First-principles data

Calculations on CaZr3N4 (P63/mmc) with DFT-r2SCAN yield a reflectivity at 450 nm of 15 %, a reflectivity at 550 nm of 36 %, a reflectivity at 633 nm of 83 % and a reflectivity at 650 nm of 84 %.
With DFT-r2SCAN, we obtain for Ni$_9$SnSb$_2$ (No. 123) an absorptive part of the interband relative permittivity at 0.5 eV of 21, an absorptive part of the interband relative permittivity at 0.75 eV of 26, an absorptive part of the interband relative permittivity at 1 eV of 57, an absorptive part of the interband relative permittivity at 1.25 eV of 56, an absorptive part of the interband relative permittivity at 1.5 eV of 42 and an absorptive part of the interband relative permittivity at 2 eV of 18.
With DFT-r2SCAN, we obtain for Zr$_6$MoTe$_2$ (No. 189) an abs. cross section per particle volume (small sphere in water, 400–700 nm) of 13 μm²/μm³ and an abs. cross section per particle volume (small sphere in water, 700–1350 nm) of 4.5 μm²/μm³.
Calculations on La4MgMo2O12 (P-1) with r2SCAN+U yield an E above hull of 46 meV atom⁻¹ and a theoretical density of 6.17 g/cm³.